DFT-LDA predicts that the (101) surface of Ti3ZnAl2 in P4/mmm (10.8 Å film) (remark: doubtful: it includes the strain energy of another functional's geometry) has a surface energy of 2.41 J/m2.